First-principles data

Ca4PdSn8 (Pmm2) by DFT (r2SCAN) -> Vzz at the Pd nucleus -1.53 ×10²¹ V/m², asymmetry parameter of the electric field gradient at Pd 0.03, unsigned quadrupole coupling constant (QCC) of Pd 24.5 MHz, highest nuclear quadrupole resonance frequency of palladium 7.34 MHz
HCl (Cmc21) by r²SCAN+rVV10 -> Vzz at the H nucleus 2.15 ×10²¹ V/m², asymmetry parameter of the electric field gradient at H 0.03, unsigned quadrupole coupling constant (QCC) of H 0.148 MHz, highest nuclear quadrupole resonance frequency of hydrogen 0.112 MHz, Vzz at the Cl nucleus 27.9 ×10²¹ V/m², asymmetry parameter of the electric field gradient at Cl 0.19
CuBr2 (C2/m) by r²SCAN+U+rVV10 -> Vzz at the Cu nucleus -9.87 ×10²¹ V/m², asymmetry parameter of the electric field gradient at Cu 0.02, unsigned quadrupole coupling constant (QCC) of Cu 52.5 MHz, highest nuclear quadrupole resonance frequency of copper 26.3 MHz, Vzz at the Br nucleus -25.6 ×10²¹ V/m², asymmetry parameter of the electric field gradient at Br 0.22
CsScTeSe (R3m) by r²SCAN+rVV10 -> Vzz at the Cs nucleus -17.0 ×10²¹ V/m², asymmetry parameter of the electric field gradient at Cs 0.00, unsigned quadrupole coupling constant (QCC) of Cs 1.41 MHz, highest nuclear quadrupole resonance frequency of cesium 0.303 MHz, Vzz at the Sc nucleus 0.125 ×10²¹ V/m², asymmetry parameter of the electric field gradient at Sc 0.00
ScSn5 (Cmmm) by DFT (r2SCAN) -> Vzz at the Sc nucleus -0.70 ×10²¹ V/m², asymmetry parameter of the electric field gradient at Sc 0.18, unsigned quadrupole coupling constant (QCC) of Sc 3.72 MHz, highest nuclear quadrupole resonance frequency of scandium 0.795 MHz
Y2PdPtGa4 (Amm2) by DFT (r2SCAN) -> Vzz at the Pd nucleus 4.41 ×10²¹ V/m², asymmetry parameter of the electric field gradient at Pd 0.59, unsigned quadrupole coupling constant (QCC) of Pd 70.3 MHz, highest nuclear quadrupole resonance frequency of palladium 19.9 MHz
Pd8Pt2Ga (C2/m) by DFT (r2SCAN) -> Vzz at the Ga nucleus -0.88 ×10²¹ V/m², asymmetry parameter of the electric field gradient at Ga 0.04, unsigned quadrupole coupling constant (QCC) of Ga 3.65 MHz, highest nuclear quadrupole resonance frequency of gallium 1.83 MHz
YFe2SiC (Cmcm) by DFT (r2SCAN) -> Vzz at the C nucleus -2.30 ×10²¹ V/m², asymmetry parameter of the electric field gradient at C 0.33
(NH4)2NaRh(NO2)6 (Fm-3) by DFT (r2SCAN) -> Vzz at the Na nucleus 0.00 ×10²¹ V/m², Vzz at the Rh nucleus 0.00 ×10²¹ V/m², Vzz at the H nucleus 3.28 ×10²¹ V/m², asymmetry parameter of the electric field gradient at H 0.00, unsigned quadrupole coupling constant (QCC) of H 0.226 MHz, highest nuclear quadrupole resonance frequency of hydrogen 0.170 MHz
Mg2Zn5Ga3 (Ibam) by DFT (r2SCAN) -> Vzz at the Mg nucleus 0.65 ×10²¹ V/m², asymmetry parameter of the electric field gradient at Mg 0.11, unsigned quadrupole coupling constant (QCC) of Mg 3.11 MHz, highest nuclear quadrupole resonance frequency of magnesium 0.930 MHz
PbHfGeO5 (C2/c) by DFT (r2SCAN) -> Vzz at the Pb nucleus -31.5 ×10²¹ V/m², asymmetry parameter of the electric field gradient at Pb 0.89, Vzz at the Hf nucleus -31.1 ×10²¹ V/m², asymmetry parameter of the electric field gradient at Hf 0.59, unsigned quadrupole coupling constant (QCC) of Hf 2535 MHz, highest nuclear quadrupole resonance frequency of hafnium 523 MHz
In6Ga3Sn (R32) by DFT (r2SCAN) -> Vzz at the Sn nucleus 4.63 ×10²¹ V/m², asymmetry parameter of the electric field gradient at Sn 0.00
ScTeI (Pmmn) by r²SCAN+rVV10 -> Vzz at the Sc nucleus 1.34 ×10²¹ V/m², asymmetry parameter of the electric field gradient at Sc 0.43, unsigned quadrupole coupling constant (QCC) of Sc 7.11 MHz, highest nuclear quadrupole resonance frequency of scandium 1.49 MHz, Vzz at the Te nucleus 5.21 ×10²¹ V/m², asymmetry parameter of the electric field gradient at Te 0.54
Hf4Ir7Ga6 (Im-3m) by DFT (r2SCAN) -> Vzz at the Hf nucleus 35.9 ×10²¹ V/m², asymmetry parameter of the electric field gradient at Hf 0.00, unsigned quadrupole coupling constant (QCC) of Hf 2928 MHz, highest nuclear quadrupole resonance frequency of hafnium 627 MHz, Vzz at the Ga nucleus -3.27 ×10²¹ V/m², asymmetry parameter of the electric field gradient at Ga 0.00
Rh5CuGa4 (P4/mmm) by DFT (r2SCAN) -> Vzz at the Cu nucleus 1.24 ×10²¹ V/m², asymmetry parameter of the electric field gradient at Cu 0.00, unsigned quadrupole coupling constant (QCC) of Cu 6.60 MHz, highest nuclear quadrupole resonance frequency of copper 3.30 MHz
Mg8Ag6Sn (R-3) by DFT (r2SCAN) -> Vzz at the Ag nucleus 2.99 ×10²¹ V/m², asymmetry parameter of the electric field gradient at Ag 0.55, Vzz at the Sn nucleus 9.68 ×10²¹ V/m², asymmetry parameter of the electric field gradient at Sn 0.00
Br3Cl (P-1) by r²SCAN+rVV10 -> Vzz at the Cl nucleus 34.4 ×10²¹ V/m², asymmetry parameter of the electric field gradient at Cl 0.34, unsigned quadrupole coupling constant (QCC) of Cl 67.9 MHz, highest nuclear quadrupole resonance frequency of chlorine 34.6 MHz
BaCaGe2 (Pnma) by DFT (r2SCAN) -> Vzz at the Ba nucleus -5.61 ×10²¹ V/m², asymmetry parameter of the electric field gradient at Ba 0.34, unsigned quadrupole coupling constant (QCC) of Ba 32.0 MHz, highest nuclear quadrupole resonance frequency of barium 16.3 MHz, Vzz at the Ca nucleus -1.68 ×10²¹ V/m², asymmetry parameter of the electric field gradient at Ca 0.65
Cu6FeO8 (Fm-3m) by r²SCAN+U -> Vzz at the Cu nucleus -4.04 ×10²¹ V/m², asymmetry parameter of the electric field gradient at Cu 0.33, unsigned quadrupole coupling constant (QCC) of Cu 21.5 MHz, highest nuclear quadrupole resonance frequency of copper 10.9 MHz, Vzz at the Fe nucleus -2.08 ×10²¹ V/m², asymmetry parameter of the electric field gradient at Fe 0.93
Pd4AuSe (C2/c) by DFT (r2SCAN) -> Vzz at the Se nucleus -3.59 ×10²¹ V/m², asymmetry parameter of the electric field gradient at Se 0.69
Sr2AuGe (P21/m) by DFT (r2SCAN) -> Vzz at the Ge nucleus -6.56 ×10²¹ V/m², asymmetry parameter of the electric field gradient at Ge 0.60, unsigned quadrupole coupling constant (QCC) of Ge 31.1 MHz, highest nuclear quadrupole resonance frequency of germanium 5.03 MHz
LaFe2SiC (Cmcm) by DFT (r2SCAN) -> Vzz at the La nucleus -8.42 ×10²¹ V/m², asymmetry parameter of the electric field gradient at La 0.65, unsigned quadrupole coupling constant (QCC) of La 42.0 MHz, highest nuclear quadrupole resonance frequency of lanthanum 8.58 MHz, Vzz at the Fe nucleus -4.17 ×10²¹ V/m², asymmetry parameter of the electric field gradient at Fe 0.98
EuPdIn2 (Cmcm) by DFT (r2SCAN) -> Vzz at the Eu nucleus 9.47 ×10²¹ V/m², asymmetry parameter of the electric field gradient at Eu 0.40, unsigned quadrupole coupling constant (QCC) of Eu 207 MHz, highest nuclear quadrupole resonance frequency of europium 60.2 MHz, Vzz at the Pd nucleus 7.93 ×10²¹ V/m², asymmetry parameter of the electric field gradient at Pd 0.39
CrRhCl6 (C2) by r²SCAN+U+rVV10 -> Vzz at the Cr nucleus 0.51 ×10²¹ V/m², asymmetry parameter of the electric field gradient at Cr 0.08, unsigned quadrupole coupling constant (QCC) of Cr 1.86 MHz, highest nuclear quadrupole resonance frequency of chromium 0.933 MHz, Vzz at the Rh nucleus -0.159 ×10²¹ V/m², asymmetry parameter of the electric field gradient at Rh 0.77